Simulation summary

Formula; Space group; System; Functional; Remark; ⁴⁷Ti anisotropic hyperfine coupling b (A∥ = a + 2b) [MHz]
cubic BN; F-43m, no. 216; Ti_B, charge 0, spin 1/2, about D2d symmetry, nucleus: Ti with 4 N at 1.85 Å, part of the defect and with the most spin; hybrid DFT (HSE06); "transition-metal guests' couplings missed their lab check; the orbital term is left out, and may be large"; 15.8
4H-SiC; -; (Mg_Si–Ti_Si) defect complex, 4H polytype, charge -1, spin 1/2, on the quasi-cubic site of Si and the quasi-cubic site of Si, about C1 symmetry, nucleus: Ti with 4 C at 1.92 to 2.03 Å, part of the defect, 4.97 Å from the atom with the most spin; DD-PBE0 on HSE06 geometries; "transition-metal guests' couplings missed their lab check; the orbital term is left out, and may be large"; 0.57